a learned potential, at 300 K with vibrations, on a structure that the potential relaxed and DFT didn't predicts that Ca4Ga6O13 (space group I-43m) has a MLIP atomic volume at 300 K with phonon contributions of 15.79 Å3/atom.
a learned potential, at 300 K with vibrations, on a structure that the potential relaxed and DFT didn't gives hexagonal PdZr6As2 (space group P-62m, No. 189) a MLIP atomic volume at 300 K with phonon contributions of 19.88 Å3/atom.